Calculated properties

formula, system, functional, remark, result
pair of neutral B and I atoms in vacuum, "pair energy minus the sum of the isolated-atom energies, lowest state found", scalar-relativistic ωB97M-V, not checked against measurements, V(r = 0.5 Å) 601.0 eV; V(r = 0.6 Å) 351.1 eV; V(r = 0.7 Å) 213.3 eV; V(r = 0.8 Å) 135.8 eV; V(r = 0.9 Å) 89.80 eV; V(r = 1 Å) 59.87 eV
an isolated pair of neutral I and Xe atoms, "lowest electronic state found, relative to the separate atoms", scalar-relativistic Hartree-Fock, not checked against measurements, V(r = 0.35 Å) 10225.4 eV; V(r = 0.4 Å) 7172.9 eV; V(r = 0.45 Å) 5156.2 eV; V(r = 0.5 Å) 3809.2 eV; V(r = 0.6 Å) 2133.4 eV; V(r = 0.7 Å) 1293.1 eV
pair of neutral Sn and W atoms in vacuum, "pair energy minus the sum of the isolated-atom energies, lowest state found", scalar-relativistic Hartree-Fock, "not checked against measurements; lacks spin-orbit coupling, which matters here", V(r = 1.8 Å) 11.81 eV; V(r = 2 Å) 5.039 eV; V(r = 2.2 Å) 1.895 eV; V(r = 2.4 Å) 0.487 eV
pair of neutral He and Ni atoms in vacuum, "pair energy minus the sum of the isolated-atom energies, lowest state found", scalar-relativistic PBE0, not checked against measurements, V(r = 0.05 Å) 11065.8 eV; V(r = 0.07 Å) 6963.3 eV; V(r = 0.1 Å) 4096.3 eV; V(r = 0.125 Å) 2874.2 eV; V(r = 0.15 Å) 2114.2 eV; V(r = 0.2 Å) 1234.6 eV
an isolated pair of neutral V and Ba atoms, "lowest electronic state found, relative to the separate atoms", scalar-relativistic Hartree-Fock, not checked against measurements, V(r = 0.3 Å) 8059.5 eV; V(r = 0.35 Å) 5455.8 eV; V(r = 0.4 Å) 3855.2 eV; V(r = 0.45 Å) 2792.0 eV; V(r = 0.5 Å) 2022.7 eV; V(r = 0.6 Å) 1099.7 eV
pair of neutral Sc and Re atoms in vacuum, "pair energy minus the sum of the isolated-atom energies, lowest state found", scalar-relativistic Hartree-Fock, not checked against measurements, V(r = 0.7 Å) 651.9 eV; V(r = 0.8 Å) 381.2 eV; V(r = 0.9 Å) 227.4 eV
pair of neutral Ga and Kr atoms in vacuum, "pair energy minus the sum of the isolated-atom energies, lowest state found", scalar-relativistic Hartree-Fock, not checked against measurements, V(r = 3.25 Å) 0.141 eV
an isolated pair of neutral He and Ir atoms, "lowest electronic state found, relative to the separate atoms", scalar-relativistic LDA, not checked against measurements, V(r = 0.1 Å) 9429.8 eV; V(r = 0.125 Å) 6432.0 eV; V(r = 0.15 Å) 4582.8 eV; V(r = 0.2 Å) 2534.2 eV; V(r = 0.25 Å) 1542.3 eV; V(r = 0.3 Å) 1010.3 eV